First-principles data

| compound | symmetry | theory | result |
|---|---|---|---|
| Ir2PtZn6 | P6/mmm | r²SCAN | states at Fermi level with spin-orbit coupling 0.30 per eV per atom; cohesive energy with spin-orbit coupling 3.25 eV/atom |
| In3Ir2RhMg3 | P-62m, no. 189 | r²SCAN | states at the Fermi level 0.37 per eV per atom |
| GdVO3 | P-1 | r2SCAN+U | electrons per atom (filled shells, Gd 5d) 1.2; band centre from the valence band top (filled shells, Gd 5d) -4.60 eV; electrons per atom (filled shells, Gd 4f) 7.1; band centre from the valence band top (filled shells, Gd 4f) -4.17 eV; electrons per atom (filled shells, V 3d) 3.1; band centre from the valence band top (filled shells, V 3d) -2.32 eV |
| Li2S5O16 | C2/c | r²SCAN | electron density of states mass 0.99 m_e; effective density of conduction states at 300 K 2.5e+19 per cm³; distance to the next conduction band 0.36 eV; hole density of states mass 30 m_e; effective density of valence states at 300 K 4.1e+21 per cm³; distance to the next valence band 0.00 eV |